Calculated properties

HSE run on Cd2SnSiAs4 (Ama2) (remark: doubtful: it includes the strain energy of another functional's geometry) finished: energy relative to the I-4 order = 38.51 meV/atom